First-principles data

Formula, Symmetry, Case, Theory, Remark, ¹⁷O quadrupolar coupling constant CQ [MHz], Voronoi spin population of the atom [electrons]
ordered Hf₀.₅Zr₀.₅O₂, #7, "(N_{O} + V_{O}) complex, polar orthorhombic phase, Hf and Zr in alternate (001) planes, charge 0, spin 1/2, on the O site with 1 Hf and 2 Zr at a mean 2.11 Å and the O site with 2 Hf and 2 Zr at a mean 2.19 Å, about C1 symmetry, nucleus: O with 2 Zr at 2.14 to 2.16 Å and 2 Hf at 2.14 to 2.28 Å, 2.16 Å from the atom with the most spin", r2SCAN on HSE06 geometries, -, -1.22, 0.016
monoclinic HfO₂, #14, "V_{Hf}, charge +1, spin 1/2, about C1 symmetry, nucleus: O with 3 Hf at 2.10 to 2.22 Å and 1 O at 2.19 Å, with the most spin", r2SCAN on HSE06 geometries, "a lower, rearranged state exists; the state is in doubt", -9.80, 0.622